Simulation summary

compound, symmetry, functional, remark, energy of mixing from Zr3Co and Hf3Co in the Cmcm structure [meV/atom]
CoHf2Zr, Cmc21, OFR2, doubtful: it includes the strain energy of another functional's geometry, 5.136